formula; symmetry; theory; result
KGdCu2P2; P-3m1, No. 164; r²SCAN; "density 5.27 g/cm³; energy above competing phases -31 meV/atom; cohesive energy 4.09 eV/atom; states at Fermi level 0.12 per eV per atom"
ZrSnO4(100); Cmmm, No. 65; G0W0 from r2SCAN, with the vacuum from r2SCAN; "electron affinity by G0W0 at the most stable face 4.52 eV; ionisation energy by G0W0 at the most stable face 8.88 eV"